Calculated properties

Ag substituting for V in B2 VRu (space group Pm-3m) (1 in 16) was studied in r2SCAN, where its energy of substitution equals 0.83 eV. Pd at the Rh position in ZrRh<sub>3</sub>B (space group Pm-3m, #221) (site fraction 1/24) was studied in TM (remark: doubtful: it includes the strain energy of another functional's geometry), where its energy of substitution equals 0.86 eV. Vanadium at the Zr position in ZrTiZnGa (space group I-4m2, #119) (site fraction 1/8) was studied in r2SCAN, where its energy of substitution equals 0.73 eV. Within r2SCAN, P substituting for O (site 3 of 3) in Ba3La4O9 (space group R3) (1 in 18) is found to have an energy of substitution of 5.11 eV. Na at the Ti position (3-fold site) in Ti<sub>3</sub>AlC<sub>2</sub> (space group P6<sub>3</sub>/mmc, #194) (site fraction 1/24) was studied in HSE06, where its energy of substitution equals 5.35 eV. Within TM, Tl at the In position in Ir<sub>5</sub>InAl<sub>4</sub> (space group P4/mmm, #123) (site fraction 1/4) (remark: doubtful: it includes the strain energy of another functional's geometry) is found to have an energy of substitution of 1.33 eV. Si substituting for Ga in InGaAs2 (space group R-3m) (1 in 7) was studied in r2SCAN, where its energy of substitution equals 0.37 eV. Zn at the In position in FePd<sub>6</sub>In (space group P4/mmm, #123) (site fraction 1/4) was studied in PBEsol, where its energy of substitution equals 0.51 eV.